DFT results

* Tl8NpS6 (R-3, No. 148): r²SCAN+rVV10 electron band mass 5.50 mₑ
* K2PtI6 (potassium hexaiodoplatinate) (P4/mnc, No. 128): r²SCAN+rVV10 electron band mass 0.74 mₑ